Simulation summary

Crystal & System & Method & Remark & A$_{iso}$(¹⁹³Ir) [MHz] \\
\hline
beta-Si$_{3}$N$_{4}$ & Ir interstitial defect, charge 0, spin 1/2, about C1 symmetry, nucleus: Ir with 3 N at 2.23 to 2.43 Å and 1 Si at 2.34 Å, part of the defect and with the most spin & PBEsol on HSE06 geometries & transition-metal guests' couplings missed their lab check; much of the isotropic part may be the PAW potential's error; the PAW potential made test molecules' isotropic parts too large; the orbital term is left out, and may be large; the isotropic part lacks core polarization & 175 \\